When the bond scission HCOOH(a) → HCOO(a) + H(a) on Mo(110) with an ethylbenzene adlayer of 1.7 molecules/nm² (1.75 nm² cell, PhEt: ethylbenzene) is calculated with optB88-vdW//rev-vdW-DF2 (remark: not checked against measurements; the search may have missed a lower arrangement of the layer), the reaction energy with each species adsorbed separately is -1.19 eV.
When the H-transfer step from adsorbed CH2CCC to the Ru(0001) surface, CH2CCC* → CHCCC* + H* is calculated with rev-vdW-DF2 (remark: not checked against measurements), the reaction energy with each species adsorbed separately is -0.12 eV.